Calculations on tetragonal BaTiO3 [P4mm] (-0.8% biaxial strain in the (110) plane) with PBEsol yield a lowest optical phonon at the zone centre (negative if imaginary) of -108.1 cm⁻¹, a mean electronic relative permittivity of 6.301 and a long-wavelength refractive index (mean over directions) of 2.510. Experimentally, unstrained BaTiO3 (P4mm) has an electronic permittivity of 5.76 (approximate, square of visible refractive index 2.4) and a refractive index of 2.4 (average).
With r2SCAN, we obtain for Sr2Sb2O2S3 [No. 12] (-1.2% biaxial strain in the (001) plane) a lowest optical phonon at the zone centre (negative if imaginary) of -49.97 cm⁻¹, a mean electronic relative permittivity of 7.888 and a long-wavelength refractive index (mean over directions) of 2.809.
Calculations on TaZrSe2Te2 [No. 156] with r2SCAN+rVV10 (remark: without LO-TO splitting) yield a highest zone-center phonon frequency of 262 cm⁻¹.
With PET-OMat-S (machine-learned potential), we obtain for MoTa4Ti [No. 12] (-0.75% uniaxial strain along [100]) a lowest optical phonon at the zone centre (negative if imaginary) of 98.64 cm⁻¹.
With r2SCAN, we obtain for MgCu2SiSe2Te2 [No. 5] (remark: without LO-TO splitting) a highest zone-center phonon frequency of 383 cm⁻¹.
Calculations on BeCaSi [No. 216] with PBEsol yield a lowest optical phonon at the zone centre (negative if imaginary) of 309.7 cm⁻¹ and a birefringence (extraordinary less ordinary index) of 0.000.
Calculations on V2ScB6 [No. 191] with PBEsol yield a lowest optical phonon at the zone centre (negative if imaginary) of 287.4 cm⁻¹, a resistivity from phonons at 300 K (in the basal plane) of 9.868 μΩ cm, a resistivity from phonons at 300 K (along c) of 9.645 μΩ cm, an electron-phonon coupling constant λ of 0.217 and an electrons' mean free path at 300 K of 12.55 nm.
With GW (G0W0@r2SCAN), we obtain for MgCa2Se3 [No. 164] (on the lattice of Ca2MgS3) a computed smallest direct gap of 4.633 eV.
With PBEsol, we obtain for SnAgSb [No. 46] (remark: doubtful: the k-mesh, or the interpolation on it, may be too coarse) a density of states within about 0.4 eV of the Fermi level of 0.432 states/eV per atom and a highest zone-centre vibration of the computed cell of 156.4 cm⁻¹.
Calculations on NiRb2Br5 [No. 107] with MS1 yield a net magnetic moment of 0.12 μB per atom.
Calculations on Pd4La2Mg3Li [No. 21] with PBEsol yield a density of states within about 0.4 eV of the Fermi level of 0.489 states/eV per atom, a shear modulus (Hill average) of 18.72 GPa, a Young's modulus (Hill average) of 51.55 GPa, a highest zone-centre vibration of the computed cell of 372.4 cm⁻¹, an energy of mixing from Mg2LaPd2 and Li2LaPd2 in the I4/mmm structure of -4.765 meV/atom and a Poisson's ratio (Hill average) of 0.377.
Calculations on Li2TaNbO6 [Amm2] (+1% biaxial strain in the (001) plane) with r2SCAN yield a volume of 14.1 Å³ per atom.
With HSE06, we obtain for Ir2NiSi6 [P-3m1] (on the lattice of Co2NiSi6) a computed band gap of 0.00 eV.
Calculations on ZnAu2CaSr [No. 44] (+1% uniaxial strain along [001]) with r2SCAN+SOC yield a volume of 24.4 Å³ per atom.
Calculations on In2SnAu [No. 6] with PBEsol yield a computed band gap of 0.00 eV.
With MACE-MPA-0 (machine-learned potential), we obtain for NbHfSi2CGe3 [No. 8] a shear modulus (Hill average) of 18.24 GPa, a Young's modulus (Hill average) of 50.64 GPa, a Poisson's ratio (Hill average) of 0.388, a longitudinal speed of sound in a polycrystal of 3.811 km/s, a transverse speed of sound in a polycrystal of 1.628 km/s and an elastic Debye temperature of 213.8 K.